DFT results

rev-vdW-DF2 gives solid Ga(C9H11F6N2O)(Me)2 (C9H11F6N2O has SMILES CN(C)CCN=C(C=C([O-])C(F)(F)F)C(F)(F)F) (molecular crystal, space group P21/c, 4 formula units per primitive cell, hypothetical packing copied from the In analogue, an ordered model of a disordered crystal) a mean Ga-O bond length of 2.195 Å, a mean Ga-N bond length of 2.205 Å, a mean Ga-C bond length of 1.979 Å, a shortest intermolecular F-H contact of 2.31 Å, a shortest intermolecular F-C contact of 2.99 Å and a shortest intermolecular O-H contact of 2.54 Å. rev-vdW-DF2 predicts that solid Ga2(C2H6NO)2(Me)4 (C2H6NO has SMILES CN(C)[O-]) (molecular crystal, space group P21/c, 2 formula units per primitive cell) has a mean Ga-O bond length of 1.922 Å, a mean Ga-C bond length of 1.980 Å, a mean Ga-N bond length of 2.101 Å, a shortest intermolecular O-H contact of 2.42 Å, a shortest intermolecular H-H contact of 2.26 Å and a shortest intermolecular C-H contact of 2.91 Å. rev-vdW-DF2 gives solid Ga2(C4H10N2O2)(iPr)4 (C4H10N2O2 has SMILES CN([O-])CCN(C)[O-]) (P-1 molecular crystal with 2 formula units in the primitive unit cell) a mean Ga-O bond length of 1.945 Å, a mean Ga-C bond length of 2.001 Å, a mean Ga-N bond length of 2.094 Å, a shortest intermolecular H-H contact of 2.14 Å, a shortest intermolecular O-H contact of 2.45 Å and a shortest intermolecular C-H contact of 2.73 Å. rev-vdW-DF2 predicts that solid Ga2(C7H17N2O)2(Me)4 (C7H17N2O has SMILES CN(C)CC([O-])CN(C)C) (molecular crystal, space group P-1, 1 formula unit per primitive cell, hypothetical packing copied from the In analogue, an ordered model of a disordered crystal) has a mean Ga-O bond length of 2.021 Å, a mean Ga-C bond length of 1.976 Å, a shortest intermolecular C-H contact of 2.73 Å, a shortest intermolecular H-H contact of 2.22 Å, a shortest intermolecular N-H contact of 2.79 Å and a shortest intermolecular Ga-C contact of 4.03 Å. rev-vdW-DF2 gives solid Ga(CH2tBu)(acac)(Me) (CH2tBu has SMILES CC(C)(C)[CH2-]) (molecular solid in P21/c, primitive cell of 4 formula units, assumed to pack like the corresponding indium compound) a mean Ga-O bond length of 1.995 Å, a mean Ga-C bond length of 1.974 Å, a shortest intermolecular C-H contact of 2.63 Å, a shortest intermolecular H-H contact of 2.27 Å, a shortest intermolecular O-H contact of 2.61 Å and a shortest intermolecular Ga-O contact of 3.29 Å. rev-vdW-DF2 gives solid Ga2(C5H9O2)2(Et)4 (C5H9O2 has SMILES [O-]CC1CCCO1) (molecular solid in P21/c, primitive cell of 4 formula units, assumed to pack like the corresponding aluminum compound) a mean Ga-O bond length of 2.190 Å, a mean Ga-C bond length of 1.985 Å, a shortest intermolecular C-H contact of 2.74 Å, a shortest intermolecular H-H contact of 2.19 Å and a shortest intermolecular C-C contact of 3.50 Å. rev-vdW-DF2 predicts that solid Ga2(OSiMe3)2H4 (molecular solid in C2/c, primitive cell of 2 formula units, assumed to pack like the corresponding aluminum compound) has a mean Ga-O bond length of 1.970 Å, a shortest intermolecular Si-H contact of 3.17 Å, a shortest intermolecular H-H contact of 2.21 Å, a shortest intermolecular C-H contact of 2.92 Å and a shortest intermolecular Ga-Ga contact of 3.47 Å.